Simulation summary

We ran r2SCAN+U, with independent particles on ErZr3Ru4 [#229] (gap: HSE06, wavelength: 365, period: 100, width: 30, height: 150) and found that its n_film(365 nm) is 3.53 and its Im(ñ) of the film at 365 nm is 2.31.

When RaBaSi [#62] is calculated with r²SCAN, the total magnetic moment per atom is 0.00 Bohr magnetons per atom.